Simulation summary

OH-terminated amorphous SiO$_2$ (4.1 OH nm⁻²), band of the antisymmetric C-H stretch of CH3 bonded to N (the highest in wavenumber of 3 such; one mode per cell) at the reacting site after the step O-H* + O-Hf(C5H5)(NMe2)2* → (O)2Hf(C5H5)(NMe2)* + HNMe2 (earlier: HfCp(NMe2)3 binds at O-H and loses NMe2 as HNMe2), 1.5 nm² cell
functional: DFT (PBEsol)
remark: one small patch, and a learned potential made the glass; the product may have lower forms
mean length of the stretching bonds: 1.102 Å

Si(001)-(2×1) surface terminated with hydrogen except at the reaction site, band of the symmetric Ge-H stretch of GeH3 bonded to Si (2 modes per cell) at the reacting site after the step Ge2H6(g) → GeH3* + GeH3* (at the two atoms of one dimer (bare Si and bare Si)), 2.4 nm² cell
functional: rev-vdW-DF2
remark: the product may have lower forms
mean length of the stretching bonds: 1.542 Å